diffusion of the interstitial O along the coincidence interface of Si-terminated NiSi2(111) with Ti-terminated TiN(111), matched at 7:12 surface cells, rotated by 10.9°, TiN strained by -2.8% and -2.8%; DFT (r2SCAN) (remark: this method missed its lab check; an idealized interface); defect segregation energy, E_seg, from the NiSi₂ bulk to the boundary (negative for attraction): -2.01 eV